DFT results

amorphous InGaZnO4, In atom (neighbours O at 2.10, 2.13, 2.15, 2.23, 2.26 and 2.40 Å; nearest metal Zn at 3.07 Å; 4.02 Å from the defect) at an O vacancy holding one H (charge 0; as H on metal; the missing O was bonded to 1 In, 1 Ga and 1 Zn; nearest metals Ga at 1.6 Å, In at 1.8 Å, Ga at 2.6 Å, Ga at 3.5 Å and Ga at 3.6 Å) by r2SCAN meta-GGA (remark: a learned potential made the glass; the structure isn't a minimum in HSE06; this form is never the stable one in HSE06) → s-channel spin population in the atom's projector augmented-wave sphere 0.002 electrons, p-orbital spin population in the atom's PAW sphere 0.002 electrons, d spin density integrated over the atom's PAW sphere 0.001 electrons